We ran r2SCAN+rVV10 on Mg/Ta-substituted BaZrO3 in the perovskite structure (1 Zr-site Mg and 2 Zr-site Ta per 8 f.u.) (lowest arrangement found, stress-free, space group P4/mmm) (remark: not checked against measurements; its symmetry isn't settled) and found that its O contribution to the valence band maximum is 0.98, its Zr character of the CBM is 0.52, its Ta character of the CBM is 0.39 and its O character of the CBM is 0.06.